Calculated properties

Q: What does PBEsol give for MnCo2In3 in P4/mmm?
A: The total magnetic moment per atom is 0.42 μB/atom.